{"compound": "HfFeAs", "space_group": "Pnma", "method": "r2SCAN", "heat of formation [eV per atom]": -0.66}
{"compound": "NaLiMgSnSe4", "space_group": "No. 4", "method": "r²SCAN+rVV10", "heat of formation [eV per atom]": -1.06}
{"compound": "CALYO", "space_group": "No. 39", "method": "r2SCAN", "heat of formation [eV per atom]": -3.50}
{"compound": "KSbS2", "space_group": "No. 1", "method": "r2SCAN", "heat of formation [eV per atom]": -0.82}
{"compound": "BaLuCuSe3", "space_group": "No. 62", "method": "r2SCAN", "heat of formation [eV per atom]": -1.77}
{"compound": "Zn2Ta2NF11", "space_group": "I4/mmm", "method": "HSE06", "heat of formation [eV per atom]": -2.84}
{"compound": "CsV6Sn2Sb4", "space_group": "No. 12", "method": "r²SCAN+rVV10", "heat of formation [eV per atom]": -0.24}
{"compound": "HgAs2O6", "space_group": "No. 162", "method": "r²SCAN+rVV10", "heat of formation [eV per atom]": -1.20}
{"compound": "(H3O)2(N2O5)(NO3)2", "space_group": "No. 2", "method": "r²SCAN+rVV10", "heat of formation [eV per atom]": -0.56}
{"compound": "CoSc2O4", "space_group": "No. 227", "method": "r²SCAN+U", "heat of formation [eV per atom]": -3.14}
{"compound": "Sr3GaN3", "space_group": "No. 176", "method": "r²SCAN+rVV10", "heat of formation [eV per atom]": -0.86}
{"compound": "Co5Ni", "space_group": "No. 189", "method": "r2SCAN", "heat of formation [eV per atom]": 0.01}
{"compound": "Pt2Ag3F", "space_group": "No. 164", "method": "r2SCAN", "heat of formation [eV per atom]": -0.43}
{"compound": "Mg3IrO6", "space_group": "No. 148", "method": "r2SCAN", "heat of formation [eV per atom]": -2.07}
{"compound": "Ca6HgI12", "space_group": "R-3", "method": "r2SCAN", "heat of formation [eV per atom]": -1.73}
{"compound": "LiMg4Be6AlH24", "space_group": "No. 8", "method": "r2SCAN", "heat of formation [eV per atom]": -0.11}
{"compound": "Au3Ti8N6", "space_group": "No. 160", "method": "r2SCAN", "heat of formation [eV per atom]": -1.51}
{"compound": "HgZrO3", "space_group": "No. 62", "method": "r2SCAN", "heat of formation [eV per atom]": -2.29}
{"compound": "PbBi6O8(SO4)3", "space_group": "P-1", "method": "r2SCAN", "heat of formation [eV per atom]": -1.40}
{"compound": "CoNi3", "space_group": "No. 194", "method": "r2SCAN", "heat of formation [eV per atom]": 0.02}
{"compound": "V5Re4S", "space_group": "No. 63", "method": "r2SCAN", "heat of formation [eV per atom]": -0.49}
{"compound": "Nb7V8AsO32", "space_group": "No. 1", "method": "r²SCAN+U", "heat of formation [eV per atom]": -2.69}
{"compound": "Mg2Ni3O8", "space_group": "C2/m", "method": "r²SCAN+U", "heat of formation [eV per atom]": -1.46}
{"compound": "RbLi2Bi2SbTe3Se3", "space_group": "No. 8", "method": "r²SCAN+rVV10", "heat of formation [eV per atom]": -0.69}